Calculated properties

cubic OsAl (Pm-3m, no. 221), vacancy-assisted tin migration, on Os's site, paired with a vacancy of Os | PBEsol on r2SCAN geometries (remark: the same calculation in r2SCAN missed its lab check; an upper bound) | activation energy of diffusion at a fixed vacancy concentration 2.95 eV
wurtzite GaN, complex formed by germanium substituting for gallium and a native nitrogen interstitial, net spin 2 μB at charge +2 and 1 μB at charge +1 | HISS + one-dimensional multiphonon theory with HSE06 coupling (remark: the pair isn't bound at some charges; from an extrapolated curve; other routes probably dominate; such values missed their lab check badly, and real capture can be far faster) | direct multiphonon capture cross-section at 300 K (electron capture at charge +2) 5.1e-21 cm²
bilayer of GaSe-type GaInS2 (S-Ga-In-S from the bottom) on GaSe-type GaInS2 (S-In-Ga-S from the bottom) in AbbA BaaB stacking, sites lettered from the bottom, anions in capitals | rev-vdW-DF2 (remark: not checked against measurements) | valence band maximum relative to the vacuum above -6.460 eV | conduction band minimum relative to the vacuum above -4.999 eV
amorphous In-Zn oxide (In:Zn = 1:5), O atom (bonded to 5 Zn; 3.63 Å from the defect) at interstitial H (charge +1; as a hydroxyl; nearest metals Zn at 2.3 Å, Zn at 2.4 Å, Zn at 2.6 Å, Zn at 2.7 Å and Zn at 2.8 Å) | r²SCAN (remark: not checked against measurements; a learned potential made the glass; includes a lasting rearrangement of the glass; without the cell's charged background, about 0.2 eV higher per unit of positive charge; with the core hole its sign may differ) | initial-state O 1s binding-energy shift (relative to its element's mean in the defect-free film) 0.14 eV | initial-state O 1s binding-energy shift (relative to the same atom without the defect) -0.02 eV
the reactant complex of the gas-phase protolysis ZnCl2 + (CH3)3CNH2 → Zn((CH3)3CNH)Cl + HCl, singlet | ωB97X-D3(BJ) | entropy at 298 K and 1 bar relative to the separated reactants -142.0 J/(mol K) | total Hirshfeld charge on the first reactant's atoms -0.28 e
the gas-phase dissociative ionization e⁻ + Nb(SiMe3)F4 → NbF4⁺ + SiMe3 + 2 e⁻ | r2SCAN-D4//ωB97X-D3(BJ) (remark: not checked against measurements) | thermochemical threshold energy at 0 K 10.00 eV
bare Ru(0001), Ti atom (bonded to 4 O) of intact adsorbed Ti(OiPr)4, coverage 0.63 per nm² | r2SCAN ΔSCF on r2SCAN+rVV10 geometries (remark: not checked against measurements; less sure for a transition metal in a compound) | core-level Ti 2p3/2 binding-energy shift (relative to Ti bonded to 4 O in gaseous Ti(OiPr)4, after adding the adsorbate-free surface's work function) -1.31 eV | initial-state part of the Ti 2p3/2 shift (relative to Ti bonded to 4 O in gaseous Ti(OiPr)4, after adding the adsorbate-free surface's work function) 2.10 eV | final-state (screening) part of the Ti 2p3/2 shift (relative to Ti bonded to 4 O in gaseous Ti(OiPr)4, after adding the adsorbate-free surface's work function) -3.41 eV
O at the Σ9 (114)[1-10] symmetric tilt grain boundary in bcc W, interstitial, 1.17 solute atoms per nm² | r²SCAN | shortest O-W distance 2.07 Å | Bader charge of the O solute -1.28 e | expansion normal to the boundary, relative to the clean one 0.07 Å
amorphous Ga-Zn oxide (Ga:Zn = 1:2), Zn atom (neighbours O at 1.79, 1.84 and 1.98 Å; nearest metal Zn at 2.79 Å; 2.36 Å from the defect) at an O vacancy (charge +2; the missing O was bonded to 4 Zn; nearest metals Zn at 2.4 Å, Zn at 2.5 Å, Zn at 2.7 Å, Zn at 2.8 Å and Zn at 3.2 Å) | r²SCAN (remark: such values missed their lab check; a learned potential made the glass) | quadrupole coupling C_Q of ⁶⁷Zn 55.2 MHz | field-gradient asymmetry η 0.76
w-AlN, complex formed by boron substituting for aluminum and magnesium substituting for aluminum, charge +1, spin 1, about Cs symmetry, nucleus: Al with 4 N at 1.87 to 1.92 Å, 1.92 Å from the atom with the most spin | HSE (remark: the isotropic part lacks core polarization) | isotropic ²⁷Al hyperfine coupling a -12.1 MHz | axial ²⁷Al hyperfine coupling b (A∥ = a + 2b) 0.62 MHz
amorphous indium zinc oxide with an atomic In:Zn ratio of 1:3, O atom (bonded to 1 In and 3 Zn; 2.75 Å from the defect) at interstitial H (charge -1; as a hydroxyl; nearest metals Zn at 2.3 Å, Zn at 2.4 Å, Zn at 2.4 Å, In at 2.7 Å and Zn at 2.8 Å) | r²SCAN (remark: not checked against measurements; a learned potential made the glass; it may ionize in a larger cell; metals trap two of the electrons, and in HSE06 such forms are almost never as stable as charge +1; includes a lasting rearrangement of the glass; without the cell's charged background, about 0.2 eV higher per unit of positive charge; with the core hole its sign may differ) | initial-state O 1s binding-energy shift (relative to its element's mean in the defect-free film) -0.28 eV | initial-state O 1s binding-energy shift (relative to the same atom without the defect) -0.24 eV
amorphous In-Ga-Zn oxide (In:Ga:Zn = 4:2:3), O vacancy holding one H (charge 0; as H on metal; the missing O was bonded to 1 In, 1 Ga and 1 Zn; nearest metals Ga at 2.1 Å, Zn at 2.2 Å, In at 2.5 Å, Zn at 3.0 Å and Zn at 3.5 Å) | r²SCAN (remark: not checked against measurements; a learned potential made the glass; it may ionize in a larger cell; this form is never the stable one in HSE06) | standard deviation of the whole ESR pattern from In, Ga and H hyperfine splittings 111.0 mT | standard deviation of the whole ESR pattern from In, Ga and H hyperfine splittings (without the nucleus that adds most) 22.2 mT | participation ratio of the spin (as a share of a cell of about 170 atoms) 0.029
near-interface Al_Zn in an a-Al2O3/a-InGaZn4O7 stack, 1.5 Å into the amorphous InGaZn4O7 from interface 2, at a site bonded to 4 O | r²SCAN (remark: one site in one model; shallow levels aren't counted) | stable charge across the gap of amorphous InGaZn4O7 1 e
(111) face of bare silver, ordered monolayer of the amine C12H27N (R-NH2 → RNH2*, R = dodecyl), 5.56 molecules per nm², 2 per cell | BEEF-vdW on rev-vdW-DF2 geometries (remark: this kind of calculation missed its lab check; such changes were mostly too negative; not every molecule is bonded to the surface) | change in work function on coating -1.67 eV
anatase TiO2, yttrium substituting for titanium, net spin 2 μB at charge +1 and 1 μB at charge 0 | r²SCAN (remark: the same atoms are lower as another defect; the carrier changes its orbital on the way; from an extrapolated curve; such barriers missed their lab check, and real ones can be far lower) | classical capture barrier from the configuration-coordinate curves (electron capture at charge +1) 0.30 eV | Marcus capture barrier (electron capture at charge +1) 0.43 eV
amorphous In-Ga-Zn-O (In:Ga:Zn = 5:1:3), Zn atom (bonded to 4 O; 3.59 Å from the defect) at an O vacancy with one H 3.0 Å away (charge -1; as H on metal; the missing O was bonded to 1 Ga and 2 Zn; the metals nearest to the vacant site are Ga at 1.6 Å, Zn at 1.7 Å, Zn at 2.0 Å, Zn at 3.0 Å and Zn at 3.2 Å) | HSE06 on r2SCAN geometries (remark: such values missed their lab check; a learned potential made the glass; it may ionize in a larger cell; metals trap two of the electrons, and in HSE06 such forms are almost never as stable as charge +1) | quadrupole coupling C_Q of ⁶⁷Zn -23.9 MHz
monoclinic HfO2 (P2_1/c, no. 14), complex formed by nitrogen substituting for oxygen and the oxygen vacancy, on the O site with 3 Hf neighbours at a mean 2.08 Å and the O site with 3 Hf neighbours at a mean 2.08 Å, net spin 0 μB at charge +3 and 1 μB at charge +2, in a metastable form at charge +3 | HSE (remark: a lower electronic state was found; one charge is never the lowest (negative U); the host also self-traps holes; such energies were too low in their lab check) | vertical photoionization energy (hole release from charge +3) 4.97 eV
(CH3)3CNH2 adsorbed on Rh(111) precovered with 1.9 acac per nm², 1.57 nm² cell, acac: acetylacetonate | r2SCAN+rVV10//rev-vdW-DF2 (remark: the same calculation in rev-vdW-DF2 missed its lab check on clean surfaces; the slab's lower magnetic state isn't used) | adsorption energy (negative if bound) -1.58 eV
diamond cubic Si, complex formed by substitutional carbon and a sodium interstitial, net spin 0 μB at charge +1 and 1 μB at charge 0 | HISS (remark: one charge is never the lowest (negative U); the pair isn't bound at some charges; such values missed their lab check) | relaxation energy (charge +1, from the geometry of charge 0) 1.15 eV
gaseous WOCl4(OH2), name: aquatetrachlorooxotungsten | CCSD(T)//ωB97X-D3(BJ) (remark: not checked against measurements) | vertical ionization energy 10.80 eV | adiabatic ionization energy 9.99 eV | vertical electron affinity 3.18 eV | adiabatic electron affinity 3.52 eV | anion vertical detachment energy 3.77 eV
rocksalt TaC, iron substituting for tantalum | r²SCAN (remark: not checked against measurements) | relaxation volume -1.6 Å³ | local moment on the solute 3.3 μB | change in the total moment from the defect 3.8 μB | slope of the formation energy with tensile biaxial strain in the (001) plane 56 meV/% | slope of the formation energy with tensile strain under uniaxial stress along [100] 24 meV/%
amorphous In-Ga-Zn-O (In:Ga:Zn = 3:1:1), Zn atom (neighbours O at 1.95, 2.08, 2.10 and 2.17 Å; H at 1.70 Å; nearest metal Ga at 2.82 Å; 1.7 Å from the defect) at an O vacancy with one H 2.9 Å away (charge -1; as H on metal; the missing O was bonded to 2 In, 1 Ga and 1 Zn; the metals nearest to the vacant site are In at 1.4 Å, Ga at 1.7 Å, In at 2.5 Å, Zn at 2.5 Å and In at 3.6 Å) | LAK on r2SCAN geometries (remark: such values missed their lab check; a learned potential made the glass; metals trap two of the electrons, and in HSE06 such forms are almost never as stable as charge +1) | quadrupole coupling C_Q of ⁶⁷Zn 27.9 MHz | field-gradient asymmetry η 0.31
Ni substituting for Al at the Σ5 (310)[001] symmetric tilt grain boundary in CsCl-type RhAl, substituting on the most open Al site, one solute atom per 0.84 nm² | r²SCAN (remark: not checked against measurements) | segregation energy from a substitutional site in bulk RhAl (negative if bound) 0.22 eV
gaseous SiF3(hmds), name: (bis(trimethylsilyl)amino)trifluorosilane | ωB97M-V//ωB97X-D3(BJ) (remark: not checked against measurements; the ion is at best metastable) | anion vertical detachment energy 2.09 eV
amorphous indium gallium oxide with an atomic In:Ga ratio of 1:1, O atom (neighbours Ga at 1.84 Å (which has 4 O), Ga at 1.85 Å (4 O), In at 2.20 Å (6 O)), defect-free, quenched sample 6 | r2SCAN ΔSCF (remark: not checked against measurements; a learned potential made the glass) | core-level O 1s binding-energy shift (relative to its element's mean in the defect-free film) -0.26 eV
gaseous B2Cl4, name: diboron tetrachloride | binary-encounter-Bethe (BEB) theory on G0W0 levels//ωB97X-D3(BJ) (remark: not checked against measurements) | total electron-impact ionization cross section at 100 eV 15.9 Å² | total electron-impact ionization cross section at 200 eV 12.3 Å² | total electron-impact ionization cross section at 500 eV 7.01 Å² | total electron-impact ionization cross section at 1000 eV 4.20 Å²
amorphous indium gallium oxide with an atomic In:Ga ratio of 1:2, O atom (bonded to 1 In and 2 Ga at 1.87 to 2.15 Å), defect-free, quenched sample 5 | r²SCAN (remark: such values missed their lab check; a learned potential made the glass) | quadrupole coupling C_Q of ¹⁷O 5.52 MHz | field-gradient asymmetry η 0.44
gaseous ReO3(OMe), name: methoxotrioxorhenium | binary-encounter-Bethe (BEB) theory on G0W0 levels//ωB97X-D3(BJ) (remark: not checked against measurements) | peak total electron-impact ionization cross section 13.2 Å² | electron energy at the peak of the ionization cross section 92 eV
gas-phase reaction Hf(CH3O)3Cp + cyclo[NHSiH2NHSiH2] → Hf(NHSiH2NHSiH2OCH3)(CH3O)2Cp, second reactant: a molecular model of a silazane ring of two Si; surface modeled: silicon nitride | ωB97M-V//ωB97X-D3(BJ) (remark: not checked against measurements; the new group bends back onto the metal, which a surface may not allow; a structure keeps a stray imaginary mode) | reaction enthalpy at 298 K -107.0 kJ/mol | Gibbs energy of reaction at 100 °C and 1 bar -29.0 kJ/mol | Gibbs energy of reaction at 200 °C and 1 bar -8.8 kJ/mol | Gibbs energy of reaction at 300 °C and 1 bar 11.1 kJ/mol | Gibbs energy of reaction at 400 °C and 1 bar 30.7 kJ/mol
surface reaction Cu(cyclo[CCHCHCHCH])_ads → Cu_ads + cyclo[CCHCHCHCH]_ads on Cu(111) | harmonic transition-state theory on RPBE//rev-vdW-DF2 | log10 of the backward rate constant in s⁻¹ (300 °C, per site at unit coverages) 11.5
4H-SiC (P6_3mc, no. 186), complex formed by chlorine substituting for carbon and gallium substituting for silicon, 4H polytype, charge 0, Cs symmetry, atom: the defect's Cl, with 3 Si and 1 Ga as neighbours | HSE06 at r2SCAN's lattice | single-atom (Einstein) wavenumber (stiffest axis, with all other atoms held, 96-site cell, one k-point) 309 cm-1
loss of one H atom from adsorbed CHC(O)O to the Ir(100) surface, leaving CC(O)O* and H* | optB88-vdW//rev-vdW-DF2 (remark: not checked against measurements) | reaction energy (each species adsorbed separately) 0.33 eV